* Sc6AuAs2Se3 [#12]: r2SCAN stiffness matrix element C11 174 GPa, stiffness matrix element C12 35.4 GPa, stiffness matrix element C13 42.8 GPa, stiffness matrix element C22 151 GPa, stiffness matrix element C23 77.5 GPa, stiffness matrix element C33 140 GPa
* La2Ir2Ge2C [#12]: r2SCAN stiffness matrix element C11 219 GPa, stiffness matrix element C12 59.2 GPa, stiffness matrix element C13 42.7 GPa, stiffness matrix element C22 210 GPa, stiffness matrix element C23 91.1 GPa, stiffness matrix element C33 156 GPa
* Pb5O4(SO4) [P21/c]: r2SCAN stiffness matrix element C44 16.5 GPa, stiffness matrix element C55 17.0 GPa, stiffness matrix element C66 12.0 GPa, stiffness matrix element C15 5.1 GPa, stiffness matrix element C25 1.5 GPa, stiffness matrix element C35 3.8 GPa
* Rb3OBr [Pm-3m]: r2SCAN+rVV10 stiffness matrix element C11 48.4 GPa, stiffness matrix element C12 7.4 GPa, stiffness matrix element C44 8.5 GPa
* FeIrAl2 [Fm-3m]: r2SCAN stiffness matrix element C11 293 GPa, stiffness matrix element C12 133 GPa, stiffness matrix element C44 132 GPa
* La2Ru3RhGe4 [P-4m2]: r2SCAN stiffness matrix element C11 229 GPa, stiffness matrix element C12 102 GPa, stiffness matrix element C13 75.7 GPa, stiffness matrix element C33 168 GPa, stiffness matrix element C44 67.7 GPa, stiffness matrix element C66 94.6 GPa
* AsOF [#4]: r2SCAN+rVV10 stiffness matrix element C44 27.3 GPa, stiffness matrix element C55 6.0 GPa, stiffness matrix element C66 10.3 GPa, stiffness matrix element C15 -1.6 GPa, stiffness matrix element C25 -5.5 GPa, stiffness matrix element C35 -8.0 GPa
* Ga4HCl6 [Pmn21]: r2SCAN+rVV10 stiffness matrix element C44 8.8 GPa, stiffness matrix element C55 5.6 GPa, stiffness matrix element C66 10.3 GPa
* Eu3Y(PO4)4 [#8]: r2SCAN stiffness matrix element C11 251 GPa, stiffness matrix element C12 51.0 GPa, stiffness matrix element C13 126 GPa, stiffness matrix element C22 243 GPa, stiffness matrix element C23 59.7 GPa, stiffness matrix element C33 264 GPa
* KCa(NH2)3 [#14]: r2SCAN stiffness matrix element C44 10.0 GPa, stiffness matrix element C55 12.5 GPa, stiffness matrix element C66 8.4 GPa, stiffness matrix element C15 -2.5 GPa, stiffness matrix element C25 -0.4 GPa, stiffness matrix element C35 -6.8 GPa
* BaGeP [P21/m]: r2SCAN+rVV10 stiffness matrix element C11 62.5 GPa, stiffness matrix element C12 44.3 GPa, stiffness matrix element C13 6.7 GPa, stiffness matrix element C22 48.0 GPa, stiffness matrix element C23 15.5 GPa, stiffness matrix element C33 94.0 GPa
* LaSc2 [#166]: r2SCAN stiffness matrix element C11 75.9 GPa, stiffness matrix element C12 32.0 GPa, stiffness matrix element C13 16.7 GPa, stiffness matrix element C33 74.5 GPa, stiffness matrix element C44 31.2 GPa, stiffness matrix element C14 7.0 GPa
* Ca3Au2In4 [#12]: r2SCAN stiffness matrix element C11 81.2 GPa, stiffness matrix element C12 49.0 GPa, stiffness matrix element C13 28.1 GPa, stiffness matrix element C22 102 GPa, stiffness matrix element C23 44.8 GPa, stiffness matrix element C33 75.5 GPa
* TiNb2B2 [#127]: r2SCAN stiffness matrix element C11 445 GPa, stiffness matrix element C12 101 GPa, stiffness matrix element C13 138 GPa, stiffness matrix element C33 405 GPa, stiffness matrix element C44 178 GPa, stiffness matrix element C66 141 GPa
* Sc6Ru5Ir [Immm]: r2SCAN stiffness matrix element C11 238 GPa, stiffness matrix element C12 96.3 GPa, stiffness matrix element C13 137 GPa, stiffness matrix element C22 277 GPa, stiffness matrix element C23 95.9 GPa, stiffness matrix element C33 238 GPa
* CoFe3Cr2(PO4)6 [#146]: r2SCAN+U stiffness matrix element C11 261 GPa, stiffness matrix element C12 143 GPa, stiffness matrix element C13 102 GPa, stiffness matrix element C33 218 GPa, stiffness matrix element C44 57.8 GPa, stiffness matrix element C14 0.0 GPa
* YPSe [#11]: r2SCAN stiffness matrix element C46 2.8 GPa
* La6AuTe5 [#12]: r2SCAN+rVV10 stiffness matrix element C44 43.1 GPa, stiffness matrix element C55 44.7 GPa, stiffness matrix element C66 30.2 GPa, stiffness matrix element C15 -20.4 GPa, stiffness matrix element C25 20.5 GPa, stiffness matrix element C35 -0.2 GPa
* Mg2NiNb2O8 [#15]: r2SCAN+U stiffness matrix element C11 245 GPa, stiffness matrix element C12 108 GPa, stiffness matrix element C13 104 GPa, stiffness matrix element C22 259 GPa, stiffness matrix element C23 110 GPa, stiffness matrix element C33 287 GPa
* Ba2RuPtGa6 [#166]: r2SCAN stiffness matrix element C11 126 GPa, stiffness matrix element C12 53.0 GPa, stiffness matrix element C13 55.6 GPa, stiffness matrix element C33 126 GPa, stiffness matrix element C44 52.5 GPa, stiffness matrix element C14 -20.7 GPa
* MnMoF5 [C2/c]: r2SCAN+U (remark: elastically unstable) stiffness matrix element C11 130 GPa, stiffness matrix element C12 12.4 GPa, stiffness matrix element C13 58.8 GPa, stiffness matrix element C22 138 GPa, stiffness matrix element C23 47.5 GPa, stiffness matrix element C33 113 GPa
* Y2NiIr3 [#166]: r2SCAN stiffness matrix element C11 323 GPa, stiffness matrix element C12 149 GPa, stiffness matrix element C13 120 GPa, stiffness matrix element C33 309 GPa, stiffness matrix element C44 65.3 GPa, stiffness matrix element C14 11.8 GPa
* Ba5WN5 [#12]: r2SCAN+rVV10 stiffness matrix element C44 7.1 GPa, stiffness matrix element C55 16.9 GPa, stiffness matrix element C66 27.5 GPa, stiffness matrix element C15 0.6 GPa, stiffness matrix element C25 -2.1 GPa, stiffness matrix element C35 5.5 GPa
* ZrNiZn2 [Cmcm]: r2SCAN stiffness matrix element C44 65.9 GPa, stiffness matrix element C55 99.7 GPa, stiffness matrix element C66 27.7 GPa
* Na3Co(CO3)2Cl [#203]: r2SCAN+U stiffness matrix element C11 88.8 GPa, stiffness matrix element C12 38.2 GPa, stiffness matrix element C44 35.1 GPa
* Cs3Mn3V4O16 [#2]: r2SCAN+U stiffness matrix element C44 14.4 GPa, stiffness matrix element C55 15.1 GPa, stiffness matrix element C66 25.6 GPa, stiffness matrix element C14 1.2 GPa, stiffness matrix element C15 0.5 GPa, stiffness matrix element C16 -5.0 GPa
* YFeB14 [#74]: r2SCAN stiffness matrix element C44 194 GPa, stiffness matrix element C55 218 GPa, stiffness matrix element C66 176 GPa
* Y2AuZn [#123]: r2SCAN stiffness matrix element C11 124 GPa, stiffness matrix element C12 62.3 GPa, stiffness matrix element C13 51.2 GPa, stiffness matrix element C33 125 GPa, stiffness matrix element C44 43.3 GPa, stiffness matrix element C66 46.4 GPa
* PdGa4Al [#140]: r2SCAN stiffness matrix element C11 162 GPa, stiffness matrix element C12 43.0 GPa, stiffness matrix element C13 56.4 GPa, stiffness matrix element C33 218 GPa, stiffness matrix element C44 40.9 GPa, stiffness matrix element C66 48.4 GPa
* ordered TlTe0.5S1.5 [#62]: r2SCAN+rVV10 stiffness matrix element C44 3.0 GPa, stiffness matrix element C55 7.9 GPa, stiffness matrix element C66 22.5 GPa
* Na2Ca(SO4)2 [#15]: r2SCAN stiffness matrix element C46 0.9 GPa
* ordered Ba1.5Sr0.5Cu [#12]: r2SCAN+rVV10 stiffness matrix element C44 8.5 GPa, stiffness matrix element C55 6.7 GPa, stiffness matrix element C66 7.3 GPa, stiffness matrix element C15 3.6 GPa, stiffness matrix element C25 -0.5 GPa, stiffness matrix element C35 2.4 GPa